AM05 gives a zirconium substitutional in metallic silver (Ag) (space group Fm-3m) (1 in every 27 substituted) (remark: doubtful: it includes the strain energy of another functional's geometry) an energy of substitution of 0.4 eV.